Calculated properties

Q: What does DFT-r2SCAN give for La4Co3Ga16 (space group P4/mmm)?
A: The interband ε_2 at 3 eV is 20 and the interband ε_2 at 5 eV is 8.0.

Task: estimate the DFT-r2SCAN result for Al8 Ni1 (space group I4/mmm, no. 139).
Answer: electronic DOS at the Fermi energy 0.41 per eV per atom

Q: What does r2SCAN+rVV10 give for C6H18Cl2N18O4Zn (space group P3)?
A: The E_f is -0.08 eV atom⁻¹.

Q: What does DFT-r2SCAN give for Rh3CuB2 (space group Ibam)?
A: The E_f is -0.29 eV atom⁻¹.